First-principles data

Calculations on Au2LiH6 in P321 with PET-OMat-S (machine-learned potential) yield a lowest optical phonon frequency at Γ (imaginary shown as negative) of -66.59 1/cm.
Calculations on Sn2PbSSe2 in P-3m1 with GGA-PBEsol yield a lowest optical phonon frequency at Γ (imaginary shown as negative) of 39.78 1/cm.
Calculations on hcp Ir in P63/mmc (-3% biaxial strain in the (0001) plane) with GGA-PBE yield a lowest optical phonon frequency at Γ (imaginary shown as negative) of 113.9 1/cm.
Calculations on an atomically thin sheet of WSSe (-2% in-plane biaxial strain) with GFN1-xTB (tight binding) yield a lowest optical phonon frequency at Γ (imaginary shown as negative) of 216.1 1/cm.
Calculations on ZrHfO4 in P-4m2 (at 9 GPa) with GGA-PBE yield a lowest optical phonon frequency at Γ (imaginary shown as negative) of 114.2 1/cm.
With PET-OMat-S (machine-learned potential), we obtain for Ga2PCl in R-3m a lowest optical phonon frequency at Γ (imaginary shown as negative) of -107.5 1/cm.
Calculations on Sc6GaN7 in Immm with SevenNet-l3i5 (machine-learned potential) yield a lowest optical phonon frequency at Γ (imaginary shown as negative) of 51.36 1/cm.
Calculations on litharge (PbO) (biaxial ε∥ = -0.5%, (001) plane) with LDA yield a lowest optical phonon frequency at Γ (imaginary shown as negative) of 91.18 1/cm.